Computed values

## RuCoAl2 [No. 123], (110) facet, 4.1 Å slab
DFT-PBE results
remark: doubtful: it includes the strain energy of another functional's geometry
specific surface energy: 2.3 J/m²

## NbMo2 [P-3m1], (10-10) surface, 10.5 Å film
DFT-PBEsol results
remark: doubtful: the cells may differ in a second way, such as a distortion that only some of them made, so their differences needn't come from the stated change
specific surface energy: 2.6 J/m²

## Pb6S3SeTe2 [No. 10], (110) facet, 3.8 Å slab
DFT-PBE results
specific surface energy: 0.4 J/m²

## Au, (111) facet, 21.2 Å slab
PBEsol+D3 results
remark: doubtful: it includes the strain energy of another functional's geometry
specific surface energy: 2.0 J/m²
lab value: Au (fcc, Fm-3m): mean surface energy 1.4 J/m² (solid surface tension)

## ZrN [No. 194], (10-10) facet, 11.0 Å slab
PET-OMat-S (machine-learned potential) results
specific surface energy: 1.5 J/m²

## cubic CsO4Cl [F-43m], (001) surface, 8.1 Å film
DFT-PBE results
specific surface energy: 0.0 J/m²

## BaTaS3 [P63/mmc], (10-10) surface, 12.0 Å film
PET-OMat-S (machine-learned potential) results
specific surface energy: 0.2 J/m²

## MgAg3 [No. 139], (100) facet, 6.1 Å slab
EAM (force field) results
specific surface energy: 0.8 J/m²